With r2SCAN with independent particles and r2SCANh's gap, where absorption reaches 1 per μm, we obtain for monoclinic barium titanium trisulfide (BaTiS$_{3}$) [Cc] (gap: own, wavelength: 589, thickness: 500) (remark: 0.37 eV above the gap) an E(α = 1 μm⁻¹) of 1.60 eV. With r2SCAN+rVV10 with independent particles and G0W0's gap, where absorption reaches 1 per μm, we obtain for monoclinic indium sesquitelluride (In$_{2}$Te$_{3}$) [Cc] (gap: G0W0, wavelength: 589, thickness: 500) an E(α = 1 μm⁻¹) of 1.66 eV. Calculations on hexagonal magnesium tetraborate (MgB$_{4}$O$_{7}$) [P6$_{1}$22] (gap: HSE06, wavelength: 150, thickness: 500) with r2SCAN+rVV10 with independent particles and HSE06's gap, where absorption reaches 1 per μm (remark: 0.56 eV above the gap) yield an E(α = 1 μm⁻¹) of 9.77 eV. Calculations on orthorhombic CaBe(CO$_{3}$)$_{2}$ [C222$_{1}$] (gap: HSE06, wavelength: 589, thickness: 500) with r2SCAN with independent particles and HSE06's gap, where absorption reaches 1 per μm (remark: by direct transitions alone, 0.61 eV above the indirect gap) yield an E(α = 1 μm⁻¹) of 7.82 eV. With r2SCAN with independent particles and HSE06's gap, where absorption reaches 1 per μm, we obtain for triclinic C$_{42}$H$_{22}$O$_{2}$N$_{6}$S$_{8}$ [P$\bar{1}$] (gap: HSE06, wavelength: 589, thickness: 500) (remark: by direct transitions alone, 0.38 eV above the indirect gap) an E(α = 1 μm⁻¹) of 1.38 eV. Calculations on Cs2Se2O7 [P1] (gap: HSE06, wavelength: 589, thickness: 500) with r2SCAN with independent particles and HSE06's gap, where absorption reaches 1 per μm (remark: 0.68 eV above the gap) yield an E(α = 1 μm⁻¹) of 6.12 eV. With r2SCAN with independent particles and G0W0's gap, where absorption reaches 1 per μm, we obtain for monoclinic NaScGeS$_{4}$ [C2/m] (gap: G0W0, wavelength: 589, thickness: 500) (remark: by direct transitions alone, 0.09 eV above the indirect gap) an E(α = 1 μm⁻¹) of 3.64 eV. With r2SCAN with independent particles and HSE06's gap, where absorption reaches 1 per μm, we obtain for tetragonal Nb$_{9}$O$_{21}$(AsO$_{4}$) [I$\bar{4}$] (gap: HSE06, wavelength: 589, thickness: 500) (remark: by direct transitions alone, 0.53 eV above the indirect gap) an E(α = 1 μm⁻¹) of 4.26 eV.